compound, case, theory, remark, result
two-atom system of uncharged Na and Tl in free space, "classical trajectories on the repulsive branch of the lowest potential curve found, Na impinging on stationary Tl, laboratory impact energy", scalar-relativistic r2SCAN, not checked against measurements, nuclear stopping cross section per target atom at a projectile energy of 111 eV 79.6 eV Å²; nuclear stopping cross section per target atom at a projectile energy of 334 eV 144 eV Å²; nuclear stopping cross section per target atom at a projectile energy of 1112 eV 244 eV Å²; nuclear stopping cross section per target atom at a projectile energy of 3337 eV 363 eV Å²
two-atom system of uncharged P and Pd in free space, "classical trajectories on the repulsive branch of the lowest potential curve found, Pd impinging on stationary P, laboratory impact energy", scalar-relativistic r2SCAN, not checked against measurements, nuclear stopping cross section per target atom at a projectile energy of 444 eV 558 eV Å²; nuclear stopping cross section per target atom at a projectile energy of 1331 eV 1070 eV Å²; nuclear stopping cross section per target atom at a projectile energy of 4436 eV 1840 eV Å²; nuclear stopping cross section per target atom at a projectile energy of 13307 eV 2670 eV Å²
two-atom system of uncharged P and Fe in free space, "classical trajectories on the repulsive branch of the lowest potential curve found, Fe impinging on stationary P, laboratory impact energy", scalar-relativistic r2SCAN, not checked against measurements, nuclear stopping cross section per target atom at a projectile energy of 280 eV 371 eV Å²; nuclear stopping cross section per target atom at a projectile energy of 841 eV 680 eV Å²; nuclear stopping cross section per target atom at a projectile energy of 2803 eV 1120 eV Å²; nuclear stopping cross section per target atom at a projectile energy of 8409 eV 1550 eV Å²
two-atom system of uncharged C and As in free space, "classical trajectories on the repulsive branch of the lowest potential curve found, C impinging on stationary As, laboratory impact energy", scalar-relativistic r2SCAN, not checked against measurements, nuclear stopping cross section per target atom at a projectile energy of 116 eV 62.8 eV Å²; nuclear stopping cross section per target atom at a projectile energy of 348 eV 103 eV Å²; nuclear stopping cross section per target atom at a projectile energy of 1160 eV 159 eV Å²; nuclear stopping cross section per target atom at a projectile energy of 3481 eV 200 eV Å²
two-atom system of uncharged Ag and Sn in free space, "classical trajectories on the repulsive branch of the lowest potential curve found, Ag impinging on stationary Sn, laboratory impact energy", scalar-relativistic r2SCAN, not checked against measurements, nuclear stopping cross section per target atom at a projectile energy of 191 eV 511 eV Å²; nuclear stopping cross section per target atom at a projectile energy of 573 eV 1000 eV Å²; nuclear stopping cross section per target atom at a projectile energy of 1909 eV 1870 eV Å²; nuclear stopping cross section per target atom at a projectile energy of 5726 eV 3070 eV Å²
two-atom system of uncharged Cu and Xe in free space, "classical trajectories on the repulsive branch of the lowest potential curve found, Cu impinging on stationary Xe, laboratory impact energy", scalar-relativistic r2SCAN, not checked against measurements, nuclear stopping cross section per target atom at a projectile energy of 148 eV 288 eV Å²; nuclear stopping cross section per target atom at a projectile energy of 445 eV 554 eV Å²; nuclear stopping cross section per target atom at a projectile energy of 1484 eV 1040 eV Å²; nuclear stopping cross section per target atom at a projectile energy of 4452 eV 1640 eV Å²
two-atom system of uncharged N and Bi in free space, "classical trajectories on the repulsive branch of the lowest potential curve found, N impinging on stationary Bi, laboratory impact energy", scalar-relativistic r2SCAN, not checked against measurements, nuclear stopping cross section per target atom at a projectile energy of 107 eV 41.7 eV Å²; nuclear stopping cross section per target atom at a projectile energy of 320 eV 73.9 eV Å²; nuclear stopping cross section per target atom at a projectile energy of 1067 eV 123 eV Å²; nuclear stopping cross section per target atom at a projectile energy of 3201 eV 174 eV Å²
two-atom system of uncharged Rh and Os in free space, "classical trajectories on the repulsive branch of the lowest potential curve found, Os impinging on stationary Rh, laboratory impact energy", scalar-relativistic r2SCAN, not checked against measurements, nuclear stopping cross section per target atom at a projectile energy of 285 eV 625 eV Å²; nuclear stopping cross section per target atom at a projectile energy of 855 eV 1290 eV Å²; nuclear stopping cross section per target atom at a projectile energy of 2849 eV 2580 eV Å²; nuclear stopping cross section per target atom at a projectile energy of 8546 eV 4400 eV Å²
an isolated pair of neutral Cu and Re atoms, "lowest electronic state found, classical scattering by the repulsive part of the potential, Cu striking Re at rest, by laboratory energy", scalar-relativistic r2SCAN, not checked against measurements, nuclear stopping cross section per target atom at a projectile energy of 134 eV 214 eV Å²; nuclear stopping cross section per target atom at a projectile energy of 402 eV 417 eV Å²; nuclear stopping cross section per target atom at a projectile energy of 1341 eV 809 eV Å²; nuclear stopping cross section per target atom at a projectile energy of 4024 eV 1380 eV Å²
two-atom system of uncharged Rh and In in free space, "classical trajectories on the repulsive branch of the lowest potential curve found, Rh impinging on stationary In, laboratory impact energy", scalar-relativistic r2SCAN, not checked against measurements, nuclear stopping cross section per target atom at a projectile energy of 190 eV 494 eV Å²; nuclear stopping cross section per target atom at a projectile energy of 569 eV 954 eV Å²; nuclear stopping cross section per target atom at a projectile energy of 1896 eV 1780 eV Å²; nuclear stopping cross section per target atom at a projectile energy of 5689 eV 2950 eV Å²
an isolated pair of neutral Kr atoms, "lowest electronic state found, classical scattering by the repulsive part of the potential, Kr striking Kr at rest, by laboratory energy", scalar-relativistic r2SCAN, this method missed its lab check on noble gases' repulsion below 80 eV, nuclear stopping cross section per target atom at a projectile energy of 200 eV 517 eV Å²; nuclear stopping cross section per target atom at a projectile energy of 600 eV 887 eV Å²; nuclear stopping cross section per target atom at a projectile energy of 2000 eV 1510 eV Å²; nuclear stopping cross section per target atom at a projectile energy of 6000 eV 2370 eV Å²
two-atom system of uncharged Ag and Tl in free space, "classical trajectories on the repulsive branch of the lowest potential curve found, Ag impinging on stationary Tl, laboratory impact energy", scalar-relativistic r2SCAN, not checked against measurements, nuclear stopping cross section per target atom at a projectile energy of 153 eV 401 eV Å²; nuclear stopping cross section per target atom at a projectile energy of 458 eV 787 eV Å²; nuclear stopping cross section per target atom at a projectile energy of 1528 eV 1510 eV Å²; nuclear stopping cross section per target atom at a projectile energy of 4583 eV 2540 eV Å²
two-atom system of uncharged S and Cu in free space, "classical trajectories on the repulsive branch of the lowest potential curve found, S impinging on stationary Cu, laboratory impact energy", scalar-relativistic r2SCAN, not checked against measurements, nuclear stopping cross section per target atom at a projectile energy of 150 eV 195 eV Å²; nuclear stopping cross section per target atom at a projectile energy of 451 eV 356 eV Å²; nuclear stopping cross section per target atom at a projectile energy of 1505 eV 629 eV Å²; nuclear stopping cross section per target atom at a projectile energy of 4514 eV 890 eV Å²
two-atom system of uncharged Fe and La in free space, "classical trajectories on the repulsive branch of the lowest potential curve found, La impinging on stationary Fe, laboratory impact energy", scalar-relativistic r2SCAN, not checked against measurements, nuclear stopping cross section per target atom at a projectile energy of 349 eV 563 eV Å²; nuclear stopping cross section per target atom at a projectile energy of 1046 eV 1130 eV Å²; nuclear stopping cross section per target atom at a projectile energy of 3487 eV 2150 eV Å²; nuclear stopping cross section per target atom at a projectile energy of 10462 eV 3440 eV Å²
two-atom system of uncharged H and Cu in free space, "classical trajectories on the repulsive branch of the lowest potential curve found, Cu impinging on stationary H, laboratory impact energy", scalar-relativistic r2SCAN, not checked against measurements, nuclear stopping cross section per target atom at a projectile energy of 6404 eV 140 eV Å²; nuclear stopping cross section per target atom at a projectile energy of 19212 eV 201 eV Å²; nuclear stopping cross section per target atom at a projectile energy of 64042 eV 246 eV Å²; nuclear stopping cross section per target atom at a projectile energy of 192125 eV 224 eV Å²
two-atom system of uncharged Cr and Sb in free space, "classical trajectories on the repulsive branch of the lowest potential curve found, Cr impinging on stationary Sb, laboratory impact energy", scalar-relativistic r2SCAN, not checked against measurements, nuclear stopping cross section per target atom at a projectile energy of 143 eV 276 eV Å²; nuclear stopping cross section per target atom at a projectile energy of 428 eV 507 eV Å²; nuclear stopping cross section per target atom at a projectile energy of 1427 eV 875 eV Å²; nuclear stopping cross section per target atom at a projectile energy of 4281 eV 1380 eV Å²
two-atom system of uncharged Ne and Re in free space, "classical trajectories on the repulsive branch of the lowest potential curve found, Re impinging on stationary Ne, laboratory impact energy", scalar-relativistic r2SCAN, not checked against measurements, nuclear stopping cross section per target atom at a projectile energy of 1023 eV 601 eV Å²; nuclear stopping cross section per target atom at a projectile energy of 3068 eV 1070 eV Å²; nuclear stopping cross section per target atom at a projectile energy of 10227 eV 1880 eV Å²; nuclear stopping cross section per target atom at a projectile energy of 30682 eV 2810 eV Å²
two-atom system of uncharged Zn and Nb in free space, "classical trajectories on the repulsive branch of the lowest potential curve found, Zn impinging on stationary Nb, laboratory impact energy", scalar-relativistic r2SCAN, not checked against measurements, nuclear stopping cross section per target atom at a projectile energy of 170 eV 339 eV Å²; nuclear stopping cross section per target atom at a projectile energy of 511 eV 627 eV Å²; nuclear stopping cross section per target atom at a projectile energy of 1704 eV 1160 eV Å²; nuclear stopping cross section per target atom at a projectile energy of 5111 eV 1870 eV Å²
two-atom system of uncharged Ni and Os in free space, "classical trajectories on the repulsive branch of the lowest potential curve found, Os impinging on stationary Ni, laboratory impact energy", scalar-relativistic r2SCAN, not checked against measurements, nuclear stopping cross section per target atom at a projectile energy of 424 eV 620 eV Å²; nuclear stopping cross section per target atom at a projectile energy of 1272 eV 1230 eV Å²; nuclear stopping cross section per target atom at a projectile energy of 4241 eV 2410 eV Å²; nuclear stopping cross section per target atom at a projectile energy of 12723 eV 4100 eV Å²
two-atom system of uncharged Os and Bi in free space, "classical trajectories on the repulsive branch of the lowest potential curve found, Os impinging on stationary Bi, laboratory impact energy", scalar-relativistic r2SCAN, not checked against measurements, nuclear stopping cross section per target atom at a projectile energy of 191 eV 582 eV Å²; nuclear stopping cross section per target atom at a projectile energy of 573 eV 1160 eV Å²; nuclear stopping cross section per target atom at a projectile energy of 1910 eV 2270 eV Å²; nuclear stopping cross section per target atom at a projectile energy of 5731 eV 3940 eV Å²
an isolated pair of neutral Br and Y atoms, "lowest electronic state found, classical scattering by the repulsive part of the potential, Br striking Y at rest, by laboratory energy", scalar-relativistic r2SCAN, not checked against measurements, nuclear stopping cross section per target atom at a projectile energy of 190 eV 465 eV Å²; nuclear stopping cross section per target atom at a projectile energy of 570 eV 839 eV Å²; nuclear stopping cross section per target atom at a projectile energy of 1899 eV 1440 eV Å²; nuclear stopping cross section per target atom at a projectile energy of 5696 eV 2290 eV Å²
an isolated pair of neutral Si and Sb atoms, "lowest electronic state found, classical scattering by the repulsive part of the potential, Sb striking Si at rest, by laboratory energy", scalar-relativistic r2SCAN, not checked against measurements, nuclear stopping cross section per target atom at a projectile energy of 534 eV 652 eV Å²; nuclear stopping cross section per target atom at a projectile energy of 1601 eV 1170 eV Å²; nuclear stopping cross section per target atom at a projectile energy of 5335 eV 2020 eV Å²
two-atom system of uncharged Be and Tl in free space, "classical trajectories on the repulsive branch of the lowest potential curve found, Tl impinging on stationary Be, laboratory impact energy", scalar-relativistic r2SCAN, not checked against measurements, nuclear stopping cross section per target atom at a projectile energy of 2368 eV 513 eV Å²; nuclear stopping cross section per target atom at a projectile energy of 7103 eV 862 eV Å²; nuclear stopping cross section per target atom at a projectile energy of 23678 eV 1310 eV Å²; nuclear stopping cross section per target atom at a projectile energy of 71035 eV 1720 eV Å²
an isolated pair of neutral Zn and Ba atoms, "lowest electronic state found, classical scattering by the repulsive part of the potential, Zn striking Ba at rest, by laboratory energy", scalar-relativistic r2SCAN, not checked against measurements, nuclear stopping cross section per target atom at a projectile energy of 148 eV 299 eV Å²; nuclear stopping cross section per target atom at a projectile energy of 443 eV 560 eV Å²; nuclear stopping cross section per target atom at a projectile energy of 1476 eV 1050 eV Å²; nuclear stopping cross section per target atom at a projectile energy of 4428 eV 1670 eV Å²